Task: estimate the r²SCAN result for VFePt2 in Pmmn.
Answer: sizes of spin moments (with spin-orbit coupling, V) 1.55 μB, sizes of spin moments (with spin-orbit coupling, Fe) 3.16 μB, sizes of spin moments (with spin-orbit coupling, Pt) 0.17 μB and net spin moment (with spin-orbit coupling) 1.61 μB per formula unit